Task: estimate the LAK on r2SCAN geometries result for an O atom (bonded to 2 In and 1 Zn; 3.50 Å from the defect) at interstitial H (charge +1; as a hydroxyl; nearest metals Ga at 2.3 Å, Zn at 2.6 Å, Zn at 2.8 Å, Ga at 3.3 Å and In at 3.5 Å) in amorphous InGaZnO4 of low density (5.24 g/cm³) (remark: such values missed their lab check; a learned potential made the glass).
Answer: ¹⁷O QCC (C_Q) 4.62 MHz